Computed values

Formula & Space group & Theory & Formation energy per atom [eV per atom] \\
\hline
SnClF$_{3}$ & I4mm & rev-vdW-DF2 & -2.10 \\
antiperovskite Sr3SnO & Pm-3m & r²SCAN & -1.70 \\
NbS$_{2}$Br$_{2}$ & C2/m & optB86b-vdW & -0.91 \\
Na2TiMo3O12 & R3 & r²SCAN & -2.30 \\
Y$_{3}$BN$_{3}$F$_{3}$ & P6$_{3}$/m & r²SCAN & -2.86 \\
CsAuO & I4/mmm & r2SCAN+rVV10 & -0.95 \\
KSn$_{2}$BrF$_{4}$ & P4/mmm & r²SCAN & -2.29 \\
NaZn$_{4}$SbTe$_{3}$ & P6$_{3}$mc & r²SCAN & -0.48 \\
wurtzite-stannite Cu$_{2}$CdGeS$_{4}$ & - & r²SCAN & -0.52 \\
ZrHCl & R$\bar{3}$m & r²SCAN & -1.24 \\
Nb$_{3}$Ru$_{5}$ & Cmmm & PBE & -0.22 \\
Li2GeO3 & Cmc21 & r2SCAN+rVV10 & -2.16 \\